formula; space group; system; theory; remark; substitution energy E_sub [eV]
monoclinic FInMoO4; #12; phosphorus on the oxygen site (site 3 of 3), sublattice concentration 1/16; GGA-PBEsol; -; 4.98
hexagonal AsPdZr; #194; yttrium on the zirconium site (site 1 of 2), sublattice concentration 1/16; GGA-PBEsol; -; -0.94
tetragonal Co3Fe2Ni3; #115; manganese on the iron site (next to 8 Co and 4 Ni), sublattice concentration 1/8; GGA-PBEsol; -; 0.29
rhombohedral C3Nb3Zr; #160; hafnium on the zirconium site, sublattice concentration 1/4; MACE-MPA-0 (machine-learned potential); -; -0.12
LaScGeO5; C2/c; Zr substituting for La, 1 in 4; HSE; -; 2.84
tetragonal CrGe2Ti2; #127; zirconium on the titanium site, sublattice concentration 1/12; GGA-PBEsol; -; -0.06
Nb4Pt5Sn5; P1; Zn substituting for Pt (7-fold site), 1 in 10; SOGGA11; doubtful: it includes the strain energy of another functional's geometry; 3.48
zircon-type LuVO4; I41/amd; Br substituting for O, 1 in 24; r2SCAN+D3(BJ); -; 4.46
fcc iron; #225; substitutional zinc impurity, sublattice concentration 1/27; PET-OMat-S (machine-learned potential); -; 0.29
tetragonal tribarium silicate (Ba3SiO5); #140; iron on the silicon site, sublattice concentration 1/4; r²SCAN; doubtful: the run may have ended in a false, metastable or unconverged electronic or spin state; 6.06
CaZrTeO6; P312; H substituting for O, 1 in 18; GGA-PBEsol; -; 3.94
cubic AlMnRuTi; #216; cobalt on the manganese site, sublattice concentration 1/8; r²SCAN; doubtful; -1.00
Ba2Ag3GaAl4; C222; Ca substituting for Ba, 1 in 6; PET-OMat-S (machine-learned potential); -; -0.01
orthorhombic Al4Au3MgSr2; #21; silicon on the aluminum site (site 1 of 3), sublattice concentration 1/12; WC; doubtful: it includes the strain energy of another functional's geometry; 0.36
Sc2MnTeO8; Cmmm; Se substituting for Te, 1 in 4; r2SCAN+rVV10; -; 2.81
tetragonal AuMg4Sc5; #123; silver on the magnesium site (8-fold site), sublattice concentration 1/16; HSE; doubtful: it includes the strain energy of another functional's geometry; -0.36
tetragonal MoNTa; #129; cadmium on the molybdenum site, sublattice concentration 1/8; GGA-PBEsol; -; 2.92
TiPt6Sn; P4/mmm; Pb substituting for Sn, 1 in 4; HSE; doubtful: it includes the strain energy of another functional's geometry; 1.14
triclinic ordered In0.625Ga0.375Te0.25Se0.75; #1; cadmium on the indium site (site 1 of 5), sublattice concentration 1/10; rVV10; -; 0.52
Mg2Cd2S3Te; P3m1; Se substituting for Te, 1 in 4; HSE; -; -0.73
tetragonal Ir2MgMo; #123; palladium on the iridium site, sublattice concentration 1/16; GGA-PBEsol; -; -0.09
KNbO3; Pm; La substituting for K, 1 in 6; HSE; doubtful: it includes the strain energy of another functional's geometry; -3.06
Cu2Sb-type manganese aluminum germanide; -; silicon on the aluminum site, sublattice concentration 1/8; GGA-PBEsol; -; 0.26
rhombohedral O12Sc6Te; #148; gallium on the scandium site, sublattice concentration 1/12; r²SCAN; -; 5.06
Nb2Mo2S7Se; P3m1; As substituting for S (site 1 of 7), 1 in 21; rev-vdW-DF2; -; 2.31
CrWN2; Cm; Mo substituting for W, 1 in 8; GAM; doubtful: it includes the strain energy of another functional's geometry; -0.35
C15 TaV2; -; indium on the vanadium site, sublattice concentration 1/16; LDA; doubtful: it includes the strain energy of another functional's geometry; 0.61
orthorhombic HfPdSb; #62; cadmium on the antimony site, sublattice concentration 1/8; TM; doubtful: it includes the strain energy of another functional's geometry; 1.18
tetragonal AlInTe4Zn; #82; lead on the indium site, sublattice concentration 1/8; LDA; doubtful: it includes the strain energy of another functional's geometry; 1.08
theta-aluminium oxide; #12; molybdenum on the aluminum site (6-fold site), sublattice concentration 1/12; r²SCAN; -; 4.73
trigonal PtS3Se3Sn2; #156; germanium on the tin site (site 2 of 2), sublattice concentration 1/8; LDA; doubtful: it includes the strain energy of another functional's geometry; 0.66
alpha-germanium monoselenide; -; cadmium on the germanium site, sublattice concentration 1/16; PET-OMAD-S (machine-learned potential); doubtful: it includes the strain energy of another functional's geometry; -0.02